First-principles data

- SrFe2PAs (I4mm), neutral Sr-site vacancy (VSr), 25-atom cell: MS-B86bl N(E) within ~0.4 eV of E_F 0.750 states/eV per atom
- NbWRuCo5 (Pmm2), neutral W-site vacancy (VW), 32-atom cell: SOGGA11 N(E) within ~0.4 eV of E_F 1.298 states/eV per atom
- CrRhPtPd (P4mm), Ti at the Cr position (TiCr), 1 in 8: r2SCAN N(E) within ~0.4 eV of E_F 0.803 states/eV per atom, spin polarization near E_F 2.75 %, total spin magnetic moment of the cell 2.604 μB, maximum atom-resolved spin moment 2.797 μB
- CoPt3 (Pmmm), Zn at the Pt position (ZnPt) (next to 4 Co and 8 Pt), 4.17% Zn: r2SCAN N(E) within ~0.4 eV of E_F 0.914 states/eV per atom, spin polarization near E_F -25.79 %, total spin magnetic moment of the cell 23.94 μB, maximum atom-resolved spin moment 2.233 μB
- Zr2Ir3PtSi4 (P-4m2), neutral Pt antisite on the Ir site (PtIr) (5-fold site), 30-atom cell: HSE06 N(E) within ~0.4 eV of E_F 0.264 states/eV per atom
- NiAs-type PtSn, Na at the Sn position (NaSn), 1 in 16: rev-vdW-DF2 N(E) within ~0.4 eV of E_F 0.361 states/eV per atom
- ordered LaAs0.5Sb0.5 (R-3m), Bi at the Sb position (BiSb), 1 in 7: r2SCAN N(E) within ~0.4 eV of E_F 0.125 states/eV per atom
- manganese aluminum (MnAl) (P4/mmm): HSE06 N(E) within ~0.4 eV of E_F 0.443 states/eV per atom, spin polarization near E_F -44.91 %, maximum atom-resolved spin moment 3.506 μB [expt.: MnAl (τ, P4/mmm): ordered moment = 1.94 μB (for Mn)]
- VMo2TaS8 (Pmm2): OFR2 (remark: doubtful: the cells may be in different spin or electronic states, so their differences needn't come from the stated change) N(E) within ~0.4 eV of E_F 0.508 states/eV per atom
- Pd5S2 (P-1), neutral Pd vacancy (3-fold site), 28-atom cell: HISS N(E) within ~0.4 eV of E_F 0.343 states/eV per atom
- LuAgSn (P-62m), Au substituting for Ag, 11.1% Au: WC N(E) within ~0.4 eV of E_F 0.199 states/eV per atom
- 1T-niobium diselenide: HSE06 N(E) within ~0.4 eV of E_F 0.460 states/eV per atom
- Fe3IrSi4 (R3): PBEsol N(E) within ~0.4 eV of E_F 0.727 states/eV per atom, spin polarization near E_F 5.34 %, maximum atom-resolved spin moment 0.408 μB
- Ti8Si2C3N3 (P-3m1): r²SCAN+SOC N(E) within ~0.4 eV of E_F 0.309 states/eV per atom
- TaW2MoSe8 (P-6m2): r²SCAN+rVV10 N(E) within ~0.4 eV of E_F 0.205 states/eV per atom
- InGaAl3O8 (Cm): rMS-RPBEl N(E) within ~0.4 eV of E_F 0.416 states/eV per atom
- MgTiFe4 (F-43m), Mn substituting for Mg, 1 in 4: r2SCAN (remark: doubtful) N(E) within ~0.4 eV of E_F 0.739 states/eV per atom, spin polarization near E_F -43.07 %, total spin magnetic moment of the cell 34.34 μB, maximum atom-resolved spin moment 3.662 μB
- NbCoAl (I4mm), Ta at the Nb position (TaNb), 1 in 9: HSE03 N(E) within ~0.4 eV of E_F 0.375 states/eV per atom, spin polarization near E_F -10.83 %, total spin magnetic moment of the cell 15.18 μB, maximum atom-resolved spin moment 1.715 μB
- Y5Ge3 (P6_3/mcm), Zn at the Ge position (ZnGe), 1 in 12: HSE12s N(E) within ~0.4 eV of E_F 0.488 states/eV per atom
- TiIr2RhAl4 (R-3m): optB88-vdW (remark: not the ground state) N(E) within ~0.4 eV of E_F 0.576 states/eV per atom, spin polarization near E_F 36.04 %, maximum atom-resolved spin moment 1.046 μB
- PtNiCu6 (C2/m), neutral Pt antisite on the Cu site (PtCu) (next to 8 Cu, 1 Ni and 3 Pt), 32-atom cell: r2SCAN N(E) within ~0.4 eV of E_F 0.522 states/eV per atom
- TaFe4Rh (F-43m): mBEEF N(E) within ~0.4 eV of E_F 0.876 states/eV per atom, spin polarization near E_F -27.68 %, maximum atom-resolved spin moment 2.230 μB
- Ni3N (P6322), P substituting for N, 1 in 6: r2SCAN N(E) within ~0.4 eV of E_F 0.626 states/eV per atom
- Pd6S (P-31c): LDA N(E) within ~0.4 eV of E_F 0.673 states/eV per atom
- Mg4AuCu (I422), neutral Au antisite on the Mg site (AuMg), 48-atom cell: LDA N(E) within ~0.4 eV of E_F 0.364 states/eV per atom
- ScHfSb (P4/nmm), Ge substituting for Sb, 1 in 8: HSE06 N(E) within ~0.4 eV of E_F 0.576 states/eV per atom
- BaPdCuSb2 (P4/nmm), neutral interstitial C (C_i), 30-atom cell: PBEsol N(E) within ~0.4 eV of E_F 0.391 states/eV per atom
- HfPt6Ag (P4/mmm): SCAN+rVV10 N(E) within ~0.4 eV of E_F 0.720 states/eV per atom
- K2Mo3As3 (P-6m2), neutral Mo self-interstitial (Mo_i), 32-atom cell: PBEsol N(E) within ~0.4 eV of E_F 0.482 states/eV per atom
- Au4AgCu2Sn5 (P3m1), neutral Ag antisite on the Sn site (AgSn) (site 5 of 5), 36-atom cell: r²SCAN+D3(BJ) N(E) within ~0.4 eV of E_F 0.348 states/eV per atom
- ordered In2Te0.25Se0.25S0.5 (Cm): PBEsol+D3(BJ) N(E) within ~0.4 eV of E_F 0.309 states/eV per atom
- CrMn2Si (Fm-3m), Cd substituting for Mn, 1 in 16: TM N(E) within ~0.4 eV of E_F 0.763 states/eV per atom